Simulation summary

Crystal & Symmetry & System & lab value & Functional & Remark & Result \\
\hline
tetragonal YOF & P4/nmm & +4.5% shear strain between [110] and [001] & unstrained YOF (tetragonal, P4/nmm): refractive index = 1.682 (at 589 nm, least principal value) & PBEsol & - & minimum optical phonon frequency ω_min at the Γ point (imaginary modes negative) 124.1 cm⁻¹; orientationally averaged electronic relative permittivity ε_r,∞ 3.452; long-wavelength index of refraction (isotropic average) 1.858 \\
intermetallic Sc3Pt2Al & Immm, orthorhombic & -3% biaxial strain in the (001) plane & - & r2SCAN+SOC & - & average volume per atom 18 A^3/atom \\
B3PAsSb & Cm, monoclinic & +1.6% uniaxial strain along [100] & - & PBEsol & without LO-TO splitting & maximum zone-center phonon frequency (no LO-TO splitting) 744 cm⁻¹ \\
Cd2SnSeS3 & Cm & - & - & PET-OMat-S (machine-learned potential) & - & G_H 13.06 GPa; Hill-averaged Young's modulus 33.43 GPa; Γ-point frequency of the computational cell's topmost phonon branch 324.2 cm⁻¹; energy of mixing ΔE_mix (reference states: Cd2SnSe4 and Cd2SnS4, both in space group I-42m) 1.421 meV/atom; ν_VRH 0.280; polycrystalline longitudinal sound velocity 3.152 km s⁻¹ \\